Calculated properties

Within r²SCAN+DMFT at 600 K with a fixed double counting, B2 HfCo (double counting: fixed, kelvin: 600) is found to have a magnetic-ion contribution to the states at the poorer edge of the DMFT gap (0 if there is no gap or a wide band sets it) of 0.00 %.

Within r²SCAN+DMFT at 600 K with a fixed double counting, tetragonal VCo4Ga3 (I4/mmm, no. 139) (double counting: fixed, kelvin: 600) is found to have a magnetic-ion contribution to the states at the poorer edge of the DMFT gap (0 if there is no gap or a wide band sets it) of 0.00 %.

Within r²SCAN+DMFT at 600 K with U = 6.6 eV, J = 1.05 eV and a fixed double counting, Fe5SiB2 (I4/mcm) (u: 6.6, j: 1.05, double counting: fixed, kelvin: 600) is found to have a magnetic-ion contribution to the states at the poorer edge of the DMFT gap (0 if there is no gap or a wide band sets it) of 0.00 %.